First-principles data

Crystal & Space group & Case & Method & Remark & Result \\
\hline
monoclinic HfO2 & - & substitutional Sc on the Hf site (ScHf), charge state -1 & PBEsol (partly with r²SCAN force constants) + T-matrix & not checked against measurements; the defect's scattering is probably a little low; a charged defect's resonance can depend on the cell's size; the host's anharmonic force constants fit less well than usual & lowest phonon scattering resonance frequency (sharp or broad) from phase-shift analysis 4.3 THz \\
GaN & - & Fe–As complex (FeGa–AsN), charge +2, spin 5/2, about Cs symmetry, nucleus: As with 1 Fe at 2.32 Å and 3 Ga at 2.35 to 2.42 Å, part of the defect, 2.32 Å from the atom with the most spin & HSE06 & a state with opposed spins is lower; not HSE06's ground state; the isotropic part lacks core polarization; in a test radical the isotropic part was over 25% off the all-electron value & arsenic-75 hyperfine tensor eigenvalue with the smallest absolute value -0.95 MHz; ⁷⁵As hyperfine principal component A_2 (ordered by magnitude) -67.1 MHz; arsenic-75 hyperfine tensor eigenvalue with the largest absolute value 89.4 MHz \\
Sn & I4_1/amd & white-tin-type structure, (010)[001] shear, other stresses relaxed & r2SCAN & - & ρv² of the slowest elastic wave under 7% shear strain 5.3 GPa \\
4H-SiC & P6_3mc & Ti–C complex (TiSi–CSi), 4H polytype, charge -1, spin 1/2, on the quasi-cubic site of Si and the quasi-cubic site of Si, about C1 symmetry, nucleus: Ti with 4 C at 2.05 to 2.10 Å, part of the defect and with the most spin & r²SCAN on HSE06 geometries & - & spin density integrated over the atom's Voronoi cell 0.659 electrons \\
V_O–H complex near the a-HfO2/a-SiO2 interface & - & a-HfO2 side of interface 1, d = 2.0 Å & HISS & one site in one model; shallow levels aren't counted; the passivant doesn't stay bonded at the defect; a nearby site is lower; a lower state of another sort isn't counted; includes a wider rearrangement of the stack & equilibrium charge state for E_F = E_VBM of a-HfO2 3 e; equilibrium defect charge in the n-type limit, E_F = E_C of amorphous HfO2 -3 e \\
Ti2AlC & P6_3/mmc & diffusion of interstitial Sn & r2SCAN & - & local magnetic moment on Sn in the most stable configuration 0 Bohr magnetons; relaxation volume in the lowest-energy state 15.2 Å^3; nearest tin-titanium separation in the lowest-energy state 2.89 angstrom; nearest tin-aluminum separation in the lowest-energy state 3.09 angstrom \\
subsurface interstitial N under the Si-terminated tetragonal WSi2(112) surface & - & the most weakly bound atom of an adsorbed layer of 4.8 N atoms/nm² (4 per cell), with the others left on the surface, most stable site up to 2.15 Å deep & rev-vdW-DF2 & - & h_N above the clean-surface top atomic plane -1.03 angstrom; distance between N and the closest Si atom 1.76 angstrom; distance between N and the closest W atom 2.20 angstrom; distance from N to its nearest N neighbor in the adlayer 2.61 angstrom; Bader effective charge of N -1.95 e \\
InGaZnO4 quenched into the amorphous state at 270 K ps⁻¹ & - & O atom (neighbours Zn at 1.89 Å (which has 4 O), Zn at 1.90 Å (4 O), Zn at 1.99 Å (4 O), Zn at 2.10 Å (5 O)), pristine, quenched model 6, 1 eV broadening, energies calibrated against the measured ZnO peak & r²SCAN with a full core hole & such values missed their lab check; a learned potential made the glass & O K-edge absorption onset at a cross section of 0.25 Mb 532.07 eV; O K-edge absorption centroid position in the 528–548 eV window 538.89 eV; location of the 1st of 3 maxima in the O K-edge absorption cross-section 534.0 eV; position of the 2nd of 3 oxygen K-edge absorption peaks 536.1 eV; energy of the 3rd of 3 absorption maxima at the oxygen K edge 543.3 eV \\
single Si adatom on the Fe(100) surface & - & - & RPBE & - & nearest-neighbour distance to Fe at the preferred adsorption site 2.37 angstrom; adatom height at the lowest-energy site, relative to the outermost atom of the clean surface 1.11 angstrom; Bader charge at the most stable site -0.30 e; size of the adatom's Hirshfeld spin moment at its lowest-energy binding site 0.16 Bohr magnetons \\
clean m-ZrO2(001) & - & Cl atom (bonded to 2 Zr of the surface) of reacted SiMe3Cl (split into C3H9Si (on O) and Cl (on Zr)), coverage 0.93 × 10¹⁴ cm⁻² & r²SCAN+rVV10 & the surface is metastable, as it has a lower form; other products may be lower & length of the shortest bond from chlorine to surface zirconium 2.48 angstrom; maximum Cl–Zr bond distance to the substrate 2.90 angstrom; height h above the top non-H atom of the adsorbate-free slab 0.9 angstrom \\
SiO2/Si0.75Ge0.25(110) strained to Si & - & Si dangling bond (backed by three Si, a centre of the Pb family) near the interface, 0.7 Å into the Si0.75Ge0.25 from interface 2, total charge 0, reaction: Si-H + H2O → Si-OH + H2 & r²SCAN + harmonic transition-state theory & one path at one site in one model; the bonds that change differ from those named; the reactants have a lower arrangement; only H's modes are counted, with one too many at the saddle; no tunnelling; not checked against measurements & forward kinetic isotope effect, k_H/k_D, at 125 °C 1.8; forward kinetic isotope effect, k_H/k_D, at 400 °C 1.4 \\
a 4-atom In cluster on bare InP(110) & - & lowest form found, unreacted with the surface & r²SCAN+rVV10 & this method missed its lab check; the flat form isn't level & binding energy per atom relative to isolated adatoms (positive = bound) 0.30 eV; binding energy of one atom to the rest of the adsorbed cluster, relative to an isolated adatom (positive if bound) 0.44 eV; binding energy per atom relative to free atoms (positive = bound) 2.42 eV; energy required to break up into separate 2- and 2-atom clusters on the surface 0.75 eV \\
GaAs & - & Te–Si complex (TeAs–SiAs), charge state 0 & r2SCAN & - & atoms-in-molecules (AIM) charge of one gallium atom 1.5 Å from the defect's center 0.45 e; mean Bader charge per atom for 2 Ga atoms lying 3.1 Å from the defect center 0.50 e; mean Bader charge per atom for 2 Ga atoms lying 3.3 Å from the defect center 0.65 e; atoms-in-molecules (AIM) charge of one gallium atom 4.2 Å from the defect's center 0.50 e; mean Bader charge per atom for 2 As atoms lying 4.5 Å from the defect center -0.67 e; atoms-in-molecules (AIM) charge of one gallium atom 4.5 Å from the defect's center 0.65 e \\
α-quartz SiO2 & P3221 & F on O's site next to Ge on Si's site, in its lowest form at each charge & r2SCAN & not checked against measurements & lowest principal elastic dipole moment at charge +1 and E_F = E_v (positive sign: defect expands the lattice) -1.8 eV; intermediate principal value of the elastic dipole tensor (positive = expansive) for charge state +1, Fermi level at the VBM -0.1 eV; elastic dipole tensor, max. principal value (q = +1, E_F at VBM, > 0 for expansion) 1.3 eV \\
the reaction AlH3(N(CH3)3)* → AlH3* + N(CH3)3* on Al-terminated Al3Ta(110) precovered with 7.2 Br per nm² & - & 1.4 nm² cell & rev-vdW-DF2 & this method missed its lab check on clean surfaces' barriers; the surface itself rearranges; the layer has a lower arrangement that the search missed; may include a further rebuilding of the surface; the saddle is mainly another motion than the bond's breaking & activation barrier relative to the adsorbed reactant 0.68 eV \\
rhombohedral LaAlO3 & R-3c & substitutional Co on the Al site (CoAl), overall spin moment 2 μB when the defect charge is 0, 3 μB when it is -1, metastable arrangement when it is 0 & HSE06 & a lower electronic state was found & E(0/-1) - E_VBM 2.06 eV; E_CBM - E(0/-1) 3.41 eV \\
BN & F-43m & Fe on B's site, charge 0, spin 5/2, about Td symmetry, nucleus: N with 4 B at 1.54 to 1.57 Å, 3.98 Å from the atom with the most spin, mean of 12 alike & HSE06 & - & p-orbital spin population in the atom's PAW sphere 0.008 electrons \\
a free-standing (111) film of 6 cation layers cut from polar orthorhombic (Pca21) ZrO2 & - & polar axis c, 1×2 cell, with 2 × (OH⁻ added on the positive face and H⁺ added on the negative face), doped with 2 Y for Zr and 1 O vacancy per 92 Å² cell, dopants in the outermost cation layer at the polarization's positive face & PBEsol on r²SCAN+rVV10 geometries & not checked against measurements; sensitive to the arrangement of H & dopant-induced shift in the vacuum-level step ΔE_vac (P+ surface minus P− surface) 0.01 eV \\
GeH4 adsorbed on Ge(100)-(2×1), with one H on each dimer atom & - & coverage 0.78 per nm², intact & ωB97M-V//r²SCAN+rVV10 & not checked against measurements & adsorption energy (negative if bound) -0.28 eV \\
Mn in place of one Cu atom 3.6 Å below the Cu(100) surface & - & - & rev-vdW-DF2 & - & h_Mn above the clean-surface top atomic plane -3.54 angstrom; displacement Δr of Mn from its nominal lattice site 0.02 angstrom; distance between Mn and the closest Cu atom 2.56 angstrom; Bader effective charge of Mn 0.54 e; Δm_tot of the slab 3.9 Bohr magnetons; largest atomic displacement in the host lattice 0.06 angstrom \\
wurtzite ZnS containing 41.7 at.% magnesium relative to total cations & - & zero pressure, single Zn28Mg20S48 SQS realization, lowest switching path found with all atoms free to move independently, 48 f.u. & r²SCAN+rVV10 & - & volume per cation site at the transition state 42.20 Å^3; c/a ratio in the transition-state geometry 1.632; theoretical energy band gap (at the transition state) 3.0 eV \\
interfacial Si dangling bond with two Si and one Ge neighbours at SiO2 on Si0.5Ge0.5(001) coherently strained to Si & - & 0.8 Å into the Si0.5Ge0.5 from interface 2, total charge 0, reaction: Si-H + NH3 → Si-NH2 + H2 & RPBE + transition-state theory with a kT/h prefactor & one path at one site in one model; may include a change elsewhere in the stack; not checked against measurements & log10 k_f (k_f in s⁻¹, ZPE-corrected) at 125 °C 3.1; log10 k_f (k_f in s⁻¹, ZPE-corrected) at 400 °C 7.3; log10 of the ZPE-corrected reverse rate constant in s⁻¹ at 125 °C 0.9; log10 of the ZPE-corrected reverse rate constant in s⁻¹ at 400 °C 6.1 \\
a single Pd adatom on bare TiC(100) & - & - & RPBE & the same calculation in r2SCAN+rVV10 missed its lab check on metal adatoms & E_ads (vs. isolated atom, negative = bound) -2.542 eV \\
clean a-Al2O3 slab & - & O atom (bonded to C, and to Al of the surface) of intact adsorbed acetylacetone (enol), coverage 0.90 × 10¹⁴ cm⁻² & HSE06 ΔSCF on r²SCAN+rVV10 geometries & one small patch, and a learned potential made the glass; at best metastable, as a reacted form is lower & O 1s core-level binding energy (CLBE, from the surface's pre-adsorption vacuum level, aligned to one measured peak) 537.37 eV; XPS chemical shift of O 1s from the substrate component 0.55 eV \\
HF-mediated Si–N bond cleavage in the SiF3-NHSiH3 cluster model of SiN_x in water & - & no further explicit solvent waters, etchant at 1 M, associative pathway & r²SCAN-D4/SMD//B3LYP-D4 & this method missed its lab check; the change with temperature is unreliable; ωB97M-V's Si-N barriers are far below those from measured etch rates & log₁₀(k_TST/s⁻¹) per bond (80 °C, [etchant] = 1 M) 1.4 \\
non-crystalline SiC hydrogenated to 42 at.% H (cell formula Si40C44H60) & - & reaction Si-C + HBr → Si-Br + H-C of one molecule with one Si-C bond, for one 1.9 Å bond chosen for a low-energy transition state, attacked Si bonded to 4 C, leaving C bonded to 4 Si at 84°, 104° and 136° to that bond & rev-vdW-DF2 on r²SCAN+rVV10 geometries & the same calculation in r2SCAN+rVV10 missed its lab check on reaction energies; the glass is a bond-switching model & energy of the product minus that of the free molecule plus the empty glass 0.32 eV \\
otherwise H-covered Si(110) & - & reaction AsH2* + H* → AsH* + H2(g) (elimination from an adsorbed fragment; the group's H leaves with the other site's H) at two bonded surface atoms (Ge-AsH2 and Ge-H), 1.25 nm² cell & HSE06-D3(BJ)//r²SCAN+rVV10 & its k-points omit Γ, so the gap may be too wide & theoretical initial band gap E_g of the thin slab with its surface states 2.47 eV; position of the slab's highest filled level on the vacuum scale prior to the reaction step -5.54 eV; position of the initial slab's lowest empty electronic state relative to E_vac -3.07 eV; theoretical band gap of the thin slab at the transition state (surface states included) 1.50 eV \\
clean W(110) & - & Al atom (bonded to 2 C and Cl, and to 3 W of the surface) of intact adsorbed AlMe2Cl, coverage 0.88 × 10¹⁴ cm⁻² & RPBE ΔSCF on r²SCAN+rVV10 geometries & not checked against measurements; at best metastable, as a reacted form is lower & ΔBE(Al 2p3/2) vs. Al bonded to 2 C and Cl in AlMe2Cl(g) (adsorbate-free surface work function added) -2.90 eV \\
clean Mo(110) & - & band of the antisymmetric Mo-N stretch of N bonded to two C and two Mo (mixed with the skeletal bend at N bonded to two C and two Mo; one mode per cell) at the reacting site before the step NMe2* → MeN=CH2* + H* (earlier: NMe2 is adsorbed alone), simulation cell of 1.1 nm² & PBEsol & - & bond length averaged over the stretching bonds 2.185 angstrom \\
gaseous Co(CO)(NO)(thf) & - & name: carbonyl(nitrosyl)(tetrahydrofuran)cobalt & G0W0@ωB97X-D3(BJ)//ωB97X-D3(BJ) & not checked against measurements; spin-contaminated & binding energy of occupied level 31 counted down from the HOMO, degenerate levels counted once 20.9 eV; binding energy of occupied level 32 counted down from the HOMO, degenerate levels counted once 21.3 eV; binding energy of occupied level 33 counted down from the HOMO, degenerate levels counted once 24.9 eV; binding energy of occupied level 34 counted down from the HOMO, degenerate levels counted once 26.1 eV; binding energy of occupied level 35 counted down from the HOMO, degenerate levels counted once 33.1 eV; binding energy of occupied level 36 counted down from the HOMO, degenerate levels counted once 33.2 eV \\
RuSi & Pm-3m & substitutional Mn on the Ru site (MnRu), rich limits from the elemental reference phases or the onset of spontaneous vacancy formation, neglecting secondary compound phases & PBEsol on r²SCAN geometries & not checked against measurements & solution energy of Mn under Ru-rich conditions, relative to bulk Mn -0.17 eV; solution energy of Mn under Si-rich conditions, relative to bulk Mn -1.10 eV \\
Ru diffusion along the coincidence interface of Rh(111) with β-Si3N4(0001) & - & matched at 25:3 surface cells, rotated by 30°, Si3N4 strained by 2% and 2% & RPBE & the same calculation in r2SCAN missed its lab check; an idealized interface & Ru–V pair migration energy along [-101] (Rh sites) 2.18 eV; Ru–V pair migration energy along [1-21] (Rh sites) 2.18 eV; E_m(Ru_i) along [-101], interstitial or interstitialcy 2.24 eV; E_m(Ru_i) along [1-21], interstitial or interstitialcy 2.24 eV \\